Computed values

With DFT-r2SCAN, we obtain for 3R-MoSe₂ (R3m, No. 160) an ε_elec from r2SCAN of 12.85. When MoSe2 (2H, P63/mmc) is measured, the electronic permittivity is 17.1 (in the basal plane, infrared reflectivity). Calculations on RbZnP3O9 (R3) with DFT-r2SCAN yield an ε_elec from r2SCAN of 2.31.